{"formula": "Sn3F8", "sg": "P21/c", "xc": "rev-vdW-DF2", "net spin moment [μ_B/atom]": 0.00}
{"formula": "ZnPtTeO6", "sg": "P321", "xc": "r2SCAN", "E_f [eV per atom]": -1.06}
{"formula": "ordered Sr0.5Ca0.5Ga3", "sg": "Imma, #74", "xc": "r2SCAN+rVV10", "largest plasma energy ħω_p along any direction [eV]": 4.57, "plasma frequency spread Δωp (max − min) [eV]": 3.40}
{"formula": "Sr2ThMn2As4", "sg": "C2/m, #12", "xc": "r2SCAN", "calculated E_gap [eV]": 0.61}
{"formula": "Cd2Cl5(CN)", "sg": "Cm, #8", "xc": "r2SCAN+rVV10", "E_f [eV per atom]": -0.55}
{"formula": "Tl3ScF6", "sg": "R-3", "xc": "r2SCAN", "volume per atom [Å³ per atom]": 18.9}
{"formula": "SnClF", "sg": "P4/nmm, #129", "xc": "r2SCAN+rVV10 with independent particles and HSE06's gap, at long wavelengths", "long-wavelength birefringence in the independent-particle approximation": 0.191, "index of refraction n(λ → ∞) at the independent-particle level": 2.21}
{"formula": "CsAu3Se2", "sg": "P-3m1", "xc": "r2SCAN+rVV10", "hole effective mass in the heaviest direction [mₑ]": 1.15, "vertical energy spacing from the valence band edge to the next band below [eV]": 0.00, "closest approach in energy of the next band to the lowest conduction band in the vicinity of the CBM [eV]": 0.72, "smallest separation ΔE_min to the next band for near-edge hole states [eV]": 0.00}
{"formula": "AlTeBr7", "sg": "P2_13, #198", "xc": "r2SCAN+D4", "D_calc [g/cm³]": 3.50, "decomposition energy ΔEd (compound minus competing phases) [meV per atom]": 16}
{"formula": "LiTcAs", "sg": "P4/nmm", "xc": "r2SCAN", "remark": "the magnetic order is undecided", "net spin moment [μ_B/atom]": 0.24}
{"formula": "BaPdBi", "sg": "Pnma, #62", "xc": "r2SCAN+rVV10", "net spin moment [μ_B/atom]": 0.00}
{"formula": "Zr2O2TeS", "sg": "P4mm", "xc": "r2SCAN", "volume per atom [Å³ per atom]": 18.1}
{"formula": "Ge4Te3I2", "sg": "P-3m1, #164", "xc": "r2SCAN+rVV10", "volume per atom [Å³ per atom]": 29.3}
{"formula": "TlPbF3", "sg": "R3c, #161", "xc": "HSE06", "volume per atom [Å³ per atom]": 21.0}
{"formula": "BaSb2F12", "sg": "P-1, #2", "xc": "HSE06+D3", "volume per atom [Å³ per atom]": 14.6}
{"formula": "PdAs3", "sg": "Im-3, #204", "xc": "PBEsol", "net spin moment [μ_B/atom]": 0.00}
{"formula": "VH2BO5", "sg": "P-1, #2", "xc": "HSE06", "calculated minimum direct energy gap [eV]": 4.57}
{"formula": "L21 Au2MnAl", "xc": "r2SCAN", "D_calc [g/cm³]": 12.25, "decomposition energy ΔEd (compound minus competing phases) [meV per atom]": 16, "cohesive energy per atom [eV per atom]": 3.78, "electronic density of states at the Fermi level N(EF) [per eV per atom]": 0.36}
{"formula": "PrRu2B2", "sg": "Fddd, #70", "xc": "PBEsol, Reuss's bound at 300 K", "BR (300 K, PBEsol) [GPa]": 181}
{"formula": "Li2Cd2Sn", "sg": "P4/mbm", "xc": "PBEsol", "volume per atom [Å³ per atom]": 19.7}
{"formula": "Lu2YCu", "sg": "P4/mmm", "xc": "PBEsol", "volume per atom [Å³ per atom]": 24.0}
{"formula": "MgIn2Se4", "sg": "R-3m, #166", "xc": "a calculation of effective masses (r2SCAN on HSE06+D3's structure, without spin-orbit coupling)", "minimum eigenvalue of the hole effective-mass tensor [mₑ]": 1.62, "vertical energy spacing from the valence band edge to the next band below [eV]": 0.24, "closest approach in energy of the next band to the lowest conduction band in the vicinity of the CBM [eV]": 1.15, "smallest separation ΔE_min to the next band for near-edge hole states [eV]": 0.00}
{"formula": "orthorhombic BiB3O6", "xc": "HSE06", "ε(0)": 19.9, "expt.": "BiB3O6 (α, C2): static permittivity = 13.8 (single crystal, 298 K, eps33 component, constant stress, impedance method)"}
{"formula": "LaIn3Te4", "sg": "Pm-3m, #221", "xc": "anisotropic Eliashberg theory in PBEsol", "superconducting transition temperature from anisotropic Eliashberg theory [K]": 1.7}